DFT results

InGaTe3 [Cc, no. 9], (110) face
functional: r²SCAN+rVV10
remark: may be polar
surface energy: 0.51 J/m²

BiScO3 [C2/c]
functional: DFT-r2SCAN
depth of the self-trapped electron's level: 1.79 eV
electron self-trapping energy: 0.20 eV
depth of the level of an electron self-trapped on Bi: 1.79 eV

NaNbSe2 [P63/mmc, no. 194]
functional: HSE06 with spin-orbit coupling
excess of the least direct gap over the band gap by HSE06 with spin-orbit coupling: 0.47 eV
narrowing of HSE06's band gap by spin-orbit coupling: 0.01 eV

Cu16Ga15SbTe16S16 [P1, no. 1]
functional: r²SCANh
computed band gap with spin-orbit coupling: 1.52 eV
density: 5.39 g/cm³
energy above competing phases: 54 meV/atom

CsBaBi [Pnma, no. 62], (100) face
functional: r²SCAN+rVV10
surface energy: 0.37 J/m²

Ca2VO3 [C2/m]
functional: r²SCAN+U
volume: 12.3 Å³ per atom

Tl6WO12 [R-3]
functional: r²SCAN+rVV10
energy of formation: -1.17 eV per atom

fcc cobalt metal
functional: r²SCAN+rVV10
net moment: 1.84 μB per atom
expt.: saturation moment per atom 1.7 μB (fcc, bulk phase value)